monoclinic ordered SnS₁.₅Te₀.₂₅Se₀.₂₅ (Pm) by PBEsol+D3(BJ) → mixing energy relative to Sn₂S₃Se and Sn₂S₃Te in the P21/m structure 6.381 meV per atom